r2SCAN+rVV10 predicts that a ferroelectric Pca2_1 ZrO2(001) film sandwiched between Mo(110) electrodes under short-circuit conditions (8 cation planes thick, bcc Mo strained to fit the film, abrupt single-domain model, polarization counted from cubic fluorite, with 1 O added for each outermost cation at its top interface, polarized toward the top interface, planes counted from the interface that the polarization points away from) (remark: not checked against measurements) has an out-of-plane component of the cation–anion relative polar displacement for cation layer 2 of 0.27 Å, an out-of-plane component of the cation–anion relative polar displacement for cation layer 3 of 0.28 Å, an out-of-plane component of the cation–anion relative polar displacement for cation layer 4 of 0.29 Å, an out-of-plane component of the cation–anion relative polar displacement for cation layer 5 of 0.29 Å, an out-of-plane component of the cation–anion relative polar displacement for cation layer 6 of 0.29 Å and an out-of-plane component of the cation–anion relative polar displacement for cation layer 7 of 0.29 Å.
HSE06 on r2SCAN geometries gives an O atom (bonded to 2 In and 1 Zn; 3.66 Å from the defect) at interstitial H (charge -1; as a hydroxyl; nearest metals Zn at 2.3 Å, In at 2.5 Å, Zn at 2.5 Å, Zn at 2.7 Å and In at 3.0 Å) in amorphous ternary oxide containing indium and zinc in a mole ratio of 1 to 1 (remark: such values missed their lab check; a learned potential made the glass; it may ionize in a larger cell; metals trap two of the electrons, and in HSE06 such forms are almost never as stable as charge +1; includes a lasting rearrangement of the glass) a ¹⁷O quadrupolar coupling constant C_Q of 5.79 MHz.
PBEsol on HSE06 geometries predicts that chlorine replacing oxygen neighboring gallium replacing zirconium in m-ZrO2 (charge -1, spin 1/2, on the O site with 3 Zr at a mean 2.09 Å, about C1 symmetry, nucleus: Ga with 5 O at 1.90 to 2.11 Å and 1 Cl at 2.34 Å, part of the defect, 4.63 Å from the atom with the most spin) (remark: this charge is never the stable one) has a Voronoi atomic spin population ρ of 0.001 electrons.
HISS gives O vacancy near the amorphous Al2O3/amorphous SiO2 interface (0.5 Å into the amorphous SiO2 from interface 1) (remark: one site in one model; one charge is only metastable; the defect moves or rebonds away from this site; the same calculation in HSE06 missed its lab check) a (0/-1) charge transition level above the VBM of amorphous Al2O3 of 7.20 eV.
rev-vdW-DF2 gives Pt(CH3)2(CO)2* scission to Pt(CH2)(CH3)(CO)2* + H* on Si-terminated PtSi (011) (axis convention b < a < c) precovered by 5.7 I nm⁻² (1.58 nm² cell) (remark: this method missed its lab check on clean surfaces' barriers; the surface itself rearranges) an activation energy from the adsorbed reactant of 2.50 eV and a transition-state energy referenced to the vapour-phase reactant of 2.07 eV.
transition-state theory on HSE06-D3(BJ)//r2SCAN+rVV10 with a ωB97M-V cluster correction predicts that the etch step (*Ge)Ge(OH)3 + H2O(g) + NH3(g) → *GeH + Ge(OH)4(g) + NH3(g) (H2O breaking the last Ge-Ge back bond, with NH3 as the proton's relay; once the site has reacted with 2 H2O) on (2×1)-reconstructed Ge(100) surface with each dimer atom capped by a single H (1.28 nm² cell) (remark: r2SCAN+rVV10 missed its lab check on barriers; the products lie above the transition state) has a log10 of the rate constant in s⁻¹ for reaction from the adsorbed state at 25 °C of -2.0, a log10 of the rate constant in s⁻¹ for reaction from the adsorbed state at 250 °C of 4.9 and a log10 of the rate constant in s⁻¹ for reaction from the adsorbed state at 600 °C of 8.6.
r²SCAN predicts that an O atom (bonded to 2 In and 2 Zn; 2.62 Å from the defect) at an O vacancy with one H 2.2 Å away (charge -1; as H on metal; the missing O was bonded to 3 In and 1 Ga; the metals nearest to the vacant site are Ga at 1.6 Å, In at 2.2 Å, In at 2.5 Å, In at 2.5 Å and Ga at 3.4 Å) in amorphous phase of In-Ga-Zn-O with 2:1:2 cation stoichiometry (remark: not checked against measurements; a learned potential made the glass; it may ionize in a larger cell; metals trap two of the electrons, and in HSE06 such forms are almost never as stable as charge +1; without the cell's charged background, about 0.2 eV higher per unit of positive charge; with the core hole its sign may differ) has an initial-state O 1s binding energy relative to the average for oxygen in the defect-free film of -0.49 eV and an O 1s binding energy shift in the initial-state approximation, relative to the same atom without the defect of -0.29 eV.
r2SCAN+rVV10 gives the reaction N-SiH2(NHtBu)* + NH2 → N-SiH(NHtBu)* + NH3 (hydrogen abstraction by a radical; following N-H* + SiH2(NHtBu)2 → N-SiH2(NHtBu)* + tBuNH2; the grafted Si is bonded to one NH of the surface) on β-Si3N4(0001) with respective NH2 and NH surface densities of 6.0 and 6.0 nm⁻² (1.50 nm² cell) a zero-point correction to the barrier height measured from the adsorbed reactants of -0.03 eV, a zero-point energy correction to the transition-state energy relative to the separated reactants of 0.04 eV and a ZPE contribution to ΔE_rxn (separated products relative to separated reactants) of 0.15 eV.
RPBE//rev-vdW-DF2 predicts that CH2CNCH2 adsorbed on the Al/Cu-terminated (001) surface of η2-CuAl, indexed with b < c < a (remark: the same calculation in rev-vdW-DF2 missed its lab check) has a formation energy w.r.t. CH4(g) + NH3(g) + H2(g) of 4.41 eV.
BEEF-vdW on rescaled rev-vdW-DF2 geometries predicts that one Ag atom replacing an Si atom in the topmost plane of the tetragonal MoSi2(110) surface terminated by both Mo and Si (remark: the same calculation in rev-vdW-DF2 missed its lab check on pure metals) has a substitution energy of Ag for Si relative to bulk Ag and bulk Si of 0.63 eV.
TASK on r2SCAN geometries gives the P-4m2 phase of GaAlAs2 in which selenium substitutes for 6.25% of the arsenic atoms (1.4×10²¹ dopants per cm³) (ordered alloy, periodic array of neutral dopants, at the undoped r2SCAN lattice, no spin-orbit coupling) (remark: the same calculation in HSE06 missed its lab check) a theoretical ΔEg on doping (host-like band edges) of -0.001 eV.
LAK on r2SCAN geometries gives an O atom (bonded to 2 In and 2 Zn; 2.67 Å from the defect) at an O vacancy (charge +2; the missing O was bonded to 2 Ga and 1 Zn; nearest metals Zn at 2.2 Å, In at 2.5 Å, Ga at 2.7 Å, Ga at 3.0 Å and Zn at 3.2 Å) in amorphous phase of In-Ga-Zn-O with 2:3:1 cation stoichiometry (remark: such values missed their lab check; a learned potential made the glass) a ¹⁷O quadrupolar coupling constant C_Q of 3.73 MHz.